r2SCAN+rVV10 run on CaAgZnCl5 (C2/c, monoclinic) finished: distance to the convex hull = 53 meV/atom, cohesive energy = 3.41 eV/atom, density = 3.15 g/cm^3